Simulation summary

Crystal  Symmetry  Functional  Mean electron mass [m_e]
Cs2GeI2Br4  I4/mmm, no. 139  r²SCAN+rVV10  0.32
Lu2CI2  P-3m1, no. 164  r²SCAN+rVV10  0.46
Na3LiTc2O6  C2/m, no. 12  r2SCAN  6.30
K2PbUTe4  P2/m, no. 10  r²SCAN+rVV10  6.90
C6H4Br2S3  P21/c, no. 14  r²SCAN+rVV10  4.30
NH4GaBP2O8(OH)  P21/c  r2SCAN  0.53
Cs2ZrBr5Cl  I4mm, no. 107  r²SCAN+rVV10  1.90
Li3Mg2IrO6  C2/m, no. 12  r2SCAN  3.00
Cs2ZnNiF6  R-3m, no. 166  r²SCAN+U  16.00
AcCuOsO6  P1, no. 1  r2SCAN  4.10
CdNpO4  Cmmm  r2SCAN  3.40
NpOCl  R-3m  r²SCAN+rVV10  1.70
TlNb(AsO4)2  P-3m1, no. 164  r2SCAN  1.10
YAs2O4Cl  P4212  r2SCAN  1.60
AcTeBr  Pnma, no. 62  r²SCAN+rVV10  0.45
pyrite-type CdS2  -  r2SCAN  0.64